compound & space group & system & functional & remark & surface energy [J/m²] \\
\hline
SrCaSiO4 & P21/c & (010) surface & DFT (r2SCAN) & - & 0.90 \\
CuSiB$_{6}$ & #64 & (010)-oriented surface & DFT (r2SCAN) & may be polar & 1.87 \\